Calculated properties

compound, space group, theory, "dimensionless figure of merit at 900 K, optimized over hole concentration, with the phonon thermal conductivity scaled from 300 K"
MgZrN2, I41/amd, "derived from AMSET without the carriers' screening of phonons (r2SCAN's bands fitted to HSE06's, with spin-orbit coupling), and from the phonons' Boltzmann equation (r2SCAN)", 0.276
Sc2GeI2, R-3m, "derived from AMSET without the carriers' screening of phonons (r2SCAN's bands fitted to HSE06's, with spin-orbit coupling), and from the phonons' Boltzmann equation (r2SCAN+rVV10)", 0.291
orthorhombic ordered Mg0.75Zn0.25O, #31, "derived from AMSET without the carriers' screening of phonons (r2SCAN's bands fitted to HSE06's, with spin-orbit coupling), and from the phonons' Boltzmann equation (r2SCAN)", 0.0113
tetragonal MgIn2SnAs4, #121, "derived from AMSET without the carriers' screening of phonons (r2SCAN's bands fitted to HSE06's, with spin-orbit coupling), and from the phonons' Boltzmann equation (r2SCAN+rVV10)", 0.63
rhombohedral La3BiS6, #148, "derived from AMSET without the carriers' screening of phonons (r2SCAN's bands fitted to HSE06's, with spin-orbit coupling), and from the phonons' Boltzmann equation (r2SCAN)", 0.13
monoclinic La2HgS4, #12, "derived from AMSET without the carriers' screening of phonons (r2SCAN's bands fitted to HSE06's, with spin-orbit coupling), and from the phonons' Boltzmann equation (r2SCAN)", 0.15
tetragonal perovskite PbTiO3, -, "derived from AMSET without the carriers' screening of phonons (r2SCAN's bands fitted to HSE06's, with spin-orbit coupling), and from the phonons' Boltzmann equation (r2SCAN+U)", 0.249
trigonal La2GeCl2, #164, "derived from AMSET without the carriers' screening of phonons (r2SCAN's bands fitted to HSE06's, with spin-orbit coupling), and from the phonons' Boltzmann equation (r2SCAN+rVV10)", 0.83
orthorhombic SrCaSi, #62, "derived from AMSET without the carriers' screening of phonons (r2SCAN's bands fitted to HSE06's, with spin-orbit coupling), and from the phonons' Boltzmann equation (r2SCAN)", 0.5